Task: estimate the optPBE-vdW result for Sn₈Au₇AgSb₈ (P1) (remark: doubtful: it includes the strain energy of another functional's geometry).
Answer: energy of mixing from AuSnSb and AgSnSb in the Pbca structure 4.908 meV/atom

Task: estimate the GGA-PBEsol result for Ag3AuSn4Sb4 (Pc) (remark: doubtful: the cell and its end members may not have kept one structure).
Answer: energy of mixing from AuSnSb and AgSnSb in the Pbca structure 23.12 meV/atom